| Formula | Case | Functional | Remark | Result |
|---|---|---|---|---|
| gaseous MoO⁺ | quartet, cation of: molybdenum monoxide | ωB97X-D3(BJ) | a ground state's spin is unsure | zero-point energy E$_{ZP}$ 0.070 eV; vibrational frequency (harmonic) 1121 cm^-1 |
| Al/Rh-terminated RhAl(110) surface with adsorbed CpAl(N(CH$_{3}$)$_{2}$)2 | - | optB88-vdW//rev-vdW-DF2 | the same calculation in rev-vdW-DF2 missed its lab check; some starts fell apart, so it may be short-lived | ΔE$_{f}$ (reference: Al(N(CH$_{3}$)$_{2}$)2Cp gas) -2.71 eV; E$_{f}$ (vs. Al(s), CH$_{4}$(g), NH$_{3}$(g), H$_{2}$(g)) 6.21 eV |
| the reaction CH2C(O)CHC(C)O* → CH2C(CH)O* + CCO* on Ru(0001) | - | optB88-vdW//rev-vdW-DF2 | the same calculation in rev-vdW-DF2 missed its lab check | E$_{TS}$ − E$_{IS}$, with the adsorbed reactant as initial state 0.91 eV |
| bare Ir(111) surface | surface Ir atom (bonded to 9 Ir, and to As of the adsorbate; 0.1 Å above the adsorbate-free surface's top heavy atom) beside intact adsorbed AsH3, coverage 0.98 per nm² | r²SCAN+rVV10 | at best metastable, as a reacted form is lower | shortest Ir–Ir bond length 2.74 Å; length of the longest iridium–iridium bond 2.75 Å; bond length between surface Ir and adsorbate As 2.37 Å |